r²SCAN+rVV10 gives Cl4CuNbO (P1, triclinic) an atomic volume of 21.2 Å3/atom.
r²SCAN+rVV10 gives Sc3HgN (Pm-3m) an atomic volume of 17.2 Å3/atom.